At the DFT (PBE) level, CsAg (space group Fm-3m, #225) shows an enthalpy of formation of 0.1 eV/atom.